DFT results

Formula  Space group  System  Theory  Remark  Result
Fe3MnSi4  R3  (0001)-plane biaxial strain: -1.6%  DFT-PBEsol  doubtful  E(ε) − E(0) 9.428 meV/atom
silicon ditelluride  Pa-3  -  PET-OMAD-S (machine-learned potential)  -  volume 25.5 Å3/atom
BaLa4Y4  I4/mmm  -  DFT-PBEsol  doubtful  volume 34.1 Å3/atom
Au3V  Pm-3m  at the lattice parameters of VRh3  TPSS  -  electronic density of states near the Fermi level (within about 0.2 eV) 0.780 states/eV per atom; mean carrier speed at the Fermi energy 2.738 10⁵ m/s; DOS spin polarization near E_F 23.11 %; max. atomic spin moment m_s 2.440 μ_B